Computed values

* hydrogenated amorphous SiC with 42 atomic percent hydrogen (simulated as Si40C44H60), reaction Si-CH3 + NH3 → Si-NH2 + CH4 of one molecule with one Si-CH3 bond, at one 1.87 Å bond picked for a low transition state, with the attacked Si bonded to 1 H and 3 C, and the leaving C to 3 H and 1 Si at angles of 107°, 112° and 114° to the bond: PBE0-D3(BJ) on r2SCAN+rVV10 geometries (remark: the glass is a bond-switching model) theoretical zone-centre energy gap of the cell prior to the molecule's arrival 4.32 eV, theoretical Γ-point band gap of the supercell in the pre-reaction complex 4.31 eV, theoretical transition-state band gap at Γ 4.30 eV, theoretical Eg(Γ) of the product cell 4.32 eV
* gaseous InH2(NH2), name: amidodihydridoindium: binary-encounter-Bethe (BEB) theory on Hartree-Fock orbitals with an ωB97M-V threshold (remark: not checked against measurements) total electron-impact ionization cross section at 70 eV 7.60 Å², total electron-impact ionization cross section at 100 eV 7.44 Å², total electron-impact ionization cross section at 200 eV 6.08 Å², total electron-impact ionization cross section at 500 eV 3.72 Å², total electron-impact ionization cross section at 1000 eV 2.31 Å²